decomposition of surface-bound CH₂CHCH to surface-bound CH₂CHC and hydrogen adatom on Ru(0001)
functional: harmonic transition-state theory on RPBE//rev-vdW-DF2
200 °C forward rate constant, log10(k/s⁻¹): 11.4
300 °C forward rate constant, log10(k/s⁻¹): 11.7
400 °C forward rate constant, log10(k/s⁻¹): 11.9
log10 k_b (s⁻¹ per site, unit coverages) at 300 °C: 8.1